* bare amorphous HfO2, reaction Ru(EtCp)2 → Ru(EtCp)* + EtCp* (Ru(EtCp)2 = bis(ethylcyclopentadienyl)ruthenium), 1.19 nm² cell, gas at 10 Pa: transition-state theory on r²SCAN+rVV10 (remark: this method missed its lab check on sticking probabilities; a lower path may exist; one patch of a glass that a learned potential made) log10 of the reverse rate constant in s⁻¹ at 250 °C -4.0
* methylated amorphous SiO2 (a model of SiOCH), with 2.8 Si-CH3 and 1.4 OH per nm², reaction O-H* + AlHMe2 → O-AlMe2* + H2 (AlHMe2 = hydridodimethylaluminium) at a full inhibitor layer of (dimethylamino)trimethylsilane (bound by SiMe3(NMe2) + H* → SiC3H9* + C2H7N; 0.7 per nm²), 1.45 nm² cell, gas at 10 Pa: transition-state theory on HSE06-D3(BJ)//r²SCAN+rVV10 (remark: not checked against measurements; one patch of a glass that a learned potential made; the slab may have a lower form; with estimated vibrations) log10(r_net / s⁻¹) per site at 150 °C, competing reactions neglected -6.2, log10(r_net / s⁻¹) per site at 250 °C, competing reactions neglected -5.3, log10(r_net / s⁻¹) per site at 350 °C, competing reactions neglected -4.7
* bare Cu(111) slab, reaction [C6H5N]H* + Al(iBu)3 → [C6H5N]Al(iBu)2* + isobutane (Al(iBu)3 = triisobutylaluminium) at a full inhibitor layer of aniline (bound by aniline → C6H6N* + ½ H2; 5.4 per nm²), less one molecule per cell,, 1.48 nm² cell, gas at 10 Pa: transition-state theory on optB88-vdW//r²SCAN+rVV10 (remark: not checked against measurements; a lower path may exist; from a constrained structure, not a true saddle; with estimated vibrations) log10(k/s⁻¹) from the adsorbed state at 250 °C -20.1
* TiN(111), with a full layer of O in the places of the next N, and H on one O in three, reaction C5H13O2Si* + H2 → C5H14O2Si + H* at a full inhibitor layer of trimethoxy(propyl)silane (bound by Si(nPr)(OMe)3 + H* → SiC5H13O2* + CH4O; 1.8 per nm²), 1.62 nm² cell, gas at 10 Pa: transition-state theory on r²SCAN+rVV10 (remark: this method missed its lab check on layers' densities and losses; a lower path may exist; with estimated vibrations) log10(r_net / s⁻¹) per site at 150 °C, competing reactions neglected -31.7, log10(r_net / s⁻¹) per site at 250 °C, competing reactions neglected -25.1, log10(r_net / s⁻¹) per site at 350 °C, competing reactions neglected -20.7, log10(r_net / s⁻¹) per site at 450 °C, competing reactions neglected -17.5
* bare W(110), reaction C3H4F3S* → C3H4F3* + S* at a full inhibitor layer of CF3C2H4SH (bound by CF3C2H4SH → C3H4SF3* + ½ H2; 6.1 per nm²), 1.48 nm² cell: rev-vdW-DF2//r²SCAN+rVV10 (remark: r2SCAN+rVV10 missed its lab check on layers' densities and losses; the top and products are at different molecules of the layer) energy barrier to reaction 0.50 eV
* bare Ru(0001) slab, H2O adsorbed on a full inhibitor layer of butanoic acid (bound by nPrCOOH → C4H7O2* + ½ H2; 6.3 per nm²), 1.57 nm² cell: r²SCAN+rVV10 (remark: this method missed its lab check on layers' densities and losses; includes a rearrangement of the surface) molecular adsorption energy, E(surface + molecule) − E(surface) − E(molecule) -0.93 eV
* amorphous Si3N4 with 4.3 F and 4.3 NH per nm², reaction N-H* + Hf(OtBu)4 → N-Hf(OtBu)3* + tBuOH (Hf(OtBu)4 = tetrakis(tert-butoxo)hafnium), 1.16 nm² cell, gas at 10 Pa: transition-state theory on rev-vdW-DF2//r²SCAN+rVV10 (remark: this method missed its lab check on sticking probabilities; crowded by its periodic images; its edge-sharing tetrahedra may be unusually reactive; one patch of a glass that a learned potential made; the slab has a lower form) log10(r_net / s⁻¹) per site at 150 °C, competing reactions neglected -1.5, log10(r_net / s⁻¹) per site at 250 °C, competing reactions neglected -2.3, log10(r_net / s⁻¹) per site at 350 °C, competing reactions neglected -2.8, log10(r_net / s⁻¹) per site at 450 °C, competing reactions neglected -3.1